When Hf3In (space group Pm-3n) (at 6 GPa) is calculated with MACE-MPA-0 (machine-learned potential) (remark: without LO-TO splitting), the highest zone-center phonon frequency is 165 cm-1.
When Cr2MoFe (space group Fm-3m) is calculated with PBEsol+DMFT (remark: not the ground state), the largest lasting moment of a d shell in the paramagnet is 1.575 μB and the largest instantaneous moment of a d shell is 2.267 μB.
We ran DFT (LDA) on Bi3Sb2Se (space group P-3m1) (lattice parameters set to Bi3Sb2Te values) and found that its density of states within about 0.2 eV of the Fermi level is 0.616 states/eV per atom.
When CsInBiH (space group P3m1) is calculated with DFT-r2SCAN, the lowest optical phonon at the zone centre (negative if imaginary) is 52.23 cm⁻¹.
When BaSe3 (space group Pc) is calculated with PET-OMAD-S (machine-learned potential) (remark: doubtful; without LO-TO splitting), the highest zone-center phonon frequency is 255 cm-1.
We ran AM05 on Ba2V2Se2OF2 (space group I4/mmm) (remark: not the ground state) and found that its net magnetic moment is 0.32 μB/atom.
When In5PN2Sb2 (space group C2/m) is calculated with DFT-r2SCAN (remark: doubtful: it relaxed to a cell whose proportions differ from the given one's by over 8%), the formation energy is 0.21 eV/atom.
When LaY2Rh3C6 (space group C2) is calculated with SevenNet-l3i5 (machine-learned potential), the formation energy is -0.39 eV/atom.
We ran DFT (LDA) on Cd2OS (space group P3m1) (P = 0.5 GPa) (remark: without LO-TO splitting) and found that its highest zone-center phonon frequency is 427 cm-1.
When NaLuRuH6 (space group F-43m) is calculated with DFT-HSE06, the calculated band gap is 4.05 eV.
We ran DFT-r2SCAN on YRu2GeSi (space group I4mm) (+3% biaxial strain in the (001) plane) (remark: without LO-TO splitting) and found that its highest zone-center phonon frequency is 366 cm-1.
We ran MACE-MPA-0 (machine-learned potential) on RuS2 (space group P42/mnm) (remark: without LO-TO splitting) and found that its highest zone-center phonon frequency is 380 cm-1.
When TaMoCuPt (space group Pmmm) is calculated with BEEF-vdW, the volume is 15.4 Å³/atom.
When Hf2PdN (space group P63/mmc) is calculated with PET-MAD-S 1.6 (machine-learned potential), the elastic constant C44 is 54.91 GPa, the Poisson's ratio (Hill average) is 0.330, the longitudinal speed of sound in a polycrystal is 4.515 km/s, the transverse speed of sound in a polycrystal is 2.272 km/s and the elastic Debye temperature is 306.6 K.
When TiCo4Cu3 (space group I4/mmm) is calculated with DFT-PBEsol, the density of states within about 0.2 eV of the Fermi level is 1.150 states/eV per atom, the spin polarisation near the Fermi level is -60.71 %, the shear modulus (Hill average) is 77.53 GPa, the Young's modulus (Hill average) is 205.0 GPa, the elastic constant C11 is 265.6 GPa and the elastic constant C12 is 175.1 GPa.
We ran DFT-PBEsol on SrIrNiZn (space group R3m) and found that its elastic Debye temperature is 244.5 K.
When CaS2 (space group I4/mcm) is calculated with AK13, the mean electronic relative permittivity is 4.837 and the long-wavelength refractive index (mean over directions) is 2.199.
When Cu2InAlSe4 (space group I-4) (+1.5% biaxial strain in the (001) plane, other dimensions held) is calculated with DFT-r2SCAN, the calculated band gap is 0.57 eV.
We ran PET-OMAD-S (machine-learned potential) on Ir3In (space group I4/mmm) and found that its bulk modulus is 333 GPa.
When Al5PAsSb3 (space group Imm2) (P = 2 GPa) is calculated with DFT-PBEsol, the volume is 25.2 Å³/atom.
We ran DFT-r2SCAN on ScHf5 (space group P-62m) and found that its formation energy is -0.01 eV/atom.
When Ir4NiAu (space group P4/mmm) is calculated with DFT-PBEsol, the formation energy is 0.16 eV/atom.
We ran DFT-PBEsol on V4S3O3 (space group C2) and found that its lowest optical phonon at the zone centre (negative if imaginary) is 25.32 cm⁻¹.
When InGa3NAs3 (space group Amm2) is calculated with SevenNet-0 (machine-learned potential), the volume is 22.7 Å³/atom.